Computed values

| Crystal | Space group | System | Theory | Remark | Result | observed |
|---|---|---|---|---|---|---|
| TlPr23As8O48 | P1 | (10-1) surface | DFT-r2SCAN | - | surface energy 0.69 J/m2 | - |
| triclinic GdIn17As6Se36 | P1 | - | r2SCAN+rVV10 | the magnetic order is undecided | largest atomic moment 6.97 μB; magnetisation 0.05 T; lead of parallel spins over the best other order 0.0 meV per magnetic atom | - |
| monoclinic Li8Ca5MgSi4N12 | C2/m | - | DFT-r2SCAN | - | energy of formation -1.15 eV/atom | - |
| KNbTe2 | P31m | - | r2SCAN+rVV10 | - | volume 29.2 Å³/atom | - |
| defect chalcopyrite zinc gallium sulfide | - | - | r2SCAN, of the electrons alone, at long wavelengths | - | refractive index 2.345; birefringence 0.022 | - |
| Ca2Y2As2SeS | I4/mmm | - | r2SCAN+rVV10 | - | bulk modulus 71 GPa | - |
| K6Sn2SiS9 | Pnma | - | DFT-r2SCAN | - | net moment 0.00 μB/atom | - |
| NaHfTi2N4 | R3m | - | DFT-r2SCAN | - | net moment 0.00 μB/atom | - |
| cubic Fe3PtN | Pm-3m | - | DFT-r2SCAN | - | largest atomic moment 2.66 μB; magnetisation 1.79 T; size of the spin polarisation at Fermi level 71 %; lead of parallel spins over the best other order 92 meV per magnetic atom | saturation moment per atom 1.55 μB |
| rhombohedral AuScO2 | R-3m | - | DFT-r2SCAN | - | net moment 0.00 μB/atom | - |
| triclinic Mg11HfBeSi11As24 | P1 | - | r2SCANh | - | calculated band gap 2.08 eV | - |
| monoclinic Ca2HfGeO6 | P21/c | - | DFT-r2SCAN | - | density 6.16 g/cm³; energy above competing phases 28 meV/atom; cohesive energy 6.22 eV/atom | - |
| orthorhombic BaZr4Tc3Sb | Cmmm | - | DFT-r2SCAN | - | energy of formation -0.57 eV/atom | - |
| tetragonal Ni5Rh2Ga | P4/mmm | - | DFT-r2SCAN | - | energy of formation -0.13 eV/atom | - |
| CePmN2 | Fd-3m | - | DFT-r2SCAN | - | volume 16.4 Å³/atom | - |
| (CH4)8(CS2) | C2 | - | r2SCAN+rVV10 | - | density 0.80 g/cm³; energy above competing phases 20 meV/atom; cohesive energy 3.71 eV/atom | - |
| hexagonal CsHf24Sb20Te8 | P-6m2 | - | DFT-r2SCAN | - | volume 29.4 Å³/atom | - |
| hexagonal RbSc15O4 | P-6m2 | - | DFT-r2SCAN | - | share of the equilibrium shape on its main form of face 84 %; elongation of the equilibrium shape 1 | - |
| monoclinic BaCa(O2)2 | C2/m | - | DFT-r2SCAN | - | shear modulus 40 GPa; Young's modulus 101 GPa | - |
| CaHf7S12 | C2/m | - | DFT-r2SCAN | - | density 6.49 g/cm³; energy above competing phases 24 meV/atom; cohesive energy 5.93 eV/atom; states at Fermi level 0.32 per eV per atom | - |
| orthorhombic Li2GeOSe2(100) surface | Cmc21 | - | DFT-r2SCAN | - | ionization energy 5.54 eV | - |
| B3As2P | Cc | - | HSE06+D3 | - | calculated band gap 1.80 eV | - |
| tetragonal VWMn2Fe2AlSi(111) surface | P-4m2 | NSP calculation | DFT-r2SCAN | - | work function 4.34 eV | - |
| orthorhombic Ni2IrPt2AgAu | Cmmm | - | r2SCAN+rVV10 | - | bulk modulus 217 GPa | - |